Calculated properties

Calculations on the (110) surface of Ti2PdZn (P4mm) (9.0 Å film) with PET-OMat-S (machine-learned potential) yield a γ_surf of 1.56 J m⁻².